Task: estimate the DFT-r2SCAN result for TaPdPt2 in Pmmn.
Answer: mean energy of a set of vacancies 1.80 eV

Task: estimate the the study of adsorption in HSE06+D4 (starting from r2SCAN's structures) result for the (1 1 0) Hf1 Sb1 Zr2 surface in I-4.
Answer: adsorption energy of H by HSE06+D4 -1.38 eV, adsorption energy of OH by HSE06+D4 -2.52 eV and adsorption energy of H less that of OH by HSE06+D4 1.14 eV

Q: What does DFT-r2SCAN give for Ruddlesden-Popper Sr2MnO4?
A: The theoretical band gap is 1.2 eV.

Q: What does DFT-r2SCAN give for B53 Ge1 Y27 in P-6m2?
A: The net magnetic moment is 0.0 μB/atom.

Task: estimate the DFT-r2SCAN result for the (1 1 0) B2 MgAg surface.
Answer: adsorption energy of H2O by r2SCAN -0.63 eV, adsorption energy of NH3 by r2SCAN -0.80 eV and adsorption energy of H2O less that of NH3 by r2SCAN 0.169 eV

Q: What does r2SCAN+rVV10 give for the (0001) surface of Co2PtTe6 in P-31m (no spin)?
A: The work function is 5.0 eV.

Task: estimate the DFT-r2SCAN result for Ca2 Pt2 Zn1 in Immm.
Answer: density 8.53 g/cm³, energy above competing phases -29 meV/atom, cohesive energy 4.35 eV/atom and states at Fermi level 0.40 per eV per atom

Task: estimate the DFT-r2SCAN result for Ga3 Ni4 Zn1 in R3.
Answer: root-mean-square Fermi velocity 4.08 10⁵ m/s, plasma frequency along a 4.60 eV, plasma frequency along b 4.60 eV and plasma frequency along c 4.53 eV

Q: What does DFT-HSE06 give for B1 Ca1 Ga1 O4 in Ccc2?
A: The formation energy is -2.6 eV/atom.

Q: What does HSE06 with spin-orbit coupling where it matters, at 300 K give for double perovskite Ba2MgUO6?
A: The density-of-states mass of the electrons in HSE06 is 49.11 mₑ.

Task: estimate the DFT-r2SCAN result for WPt8 in I4/mmm.
Answer: density 21.08 g/cm³, energy above competing phases -55 meV/atom, cohesive energy 6.12 eV/atom and states at Fermi level 0.85 per eV per atom

Q: What does DFT-r2SCAN give for O9 Pr3 Re2 in P-1 (remark: 4f levels left out)?
A: The theoretical band gap is 0.3 eV.

Q: What does DFT-r2SCAN give for Al1 C2 Cr3 in P6_3/mmc?
A: The density is 5.26 g/cm³, the energy above competing phases is 36 meV/atom, the cohesive energy is 4.94 eV/atom and the states at Fermi level is 0.59 per eV per atom.

Task: estimate the HSEsol result for Pb11AuSn4Te16 in Cm (no spin).
Answer: density 7.93 g/cm³

Q: What does r2SCAN+rVV10 give for KMg5Pt2 in Immm?
A: The density is 4.84 g/cm³, the cohesive energy is 3.20 eV/atom and the states at Fermi level is 0.339 per eV per atom.

Q: What does DFT-r2SCAN give for inverse trirutile Cr2WO6 in P42/mnm?
A: The free energy of adsorbed OH is 0.78 eV, the overpotential of oxygen evolution is 0.76 V, the free energy of the step from OH to O is 1.06 eV and the distance from 1.6 eV of the free energy of the step from OH to O is 0.54 eV.

Q: What does r2SCAN+rVV10 give for Bi5 La1 O9 in Cm?
A: The net magnetic moment is 0.0 μB/atom.

Q: What does r2SCAN+U give for Ba2 Li1 O4 Sc1 in P4/mmm?
A: The net magnetic moment is 0.0 μB/atom.

Q: What does DFT-r2SCAN give for a neutral C vacancy in Ti4WC5 in R-3m (C-rich)?
A: The formation energy is -0.4 eV.

Task: estimate the DFT-r2SCAN result for Al4 Fe1 Ge2 Th2 in I4/mmm.
Answer: bulk modulus 93 GPa

Task: estimate the DFT-r2SCAN result for As2 In3 Li1 S2 in P-4m2.
Answer: net magnetic moment 0.0 μB/atom

Task: estimate the DFT-HSE06 result for Be36 C35 Ge1 N72 in I-42m.
Answer: theoretical band gap with spin-orbit coupling 4.40 eV

Task: estimate the DFT-HSE06 result for Cr3 Li4 O16 Ti3 V2 in P1.
Answer: theoretical least direct gap 1.66 eV

Task: estimate the DFT-r2SCAN result for thortveitite-type indium germanate.
Answer: density 5.66 g/cm³, energy above competing phases -5 meV/atom and cohesive energy 4.79 eV/atom